formula & symmetry & method & γ$_{surf}$ [J/m²] \\
\hline
TbRhO$_3$(1 2 1) surface & Pnma & r2SCAN+U & 1.82 \\
LaCu$_2$GaGe(1 1 2) surface & P4/nmm & r2SCAN & 1.20 \\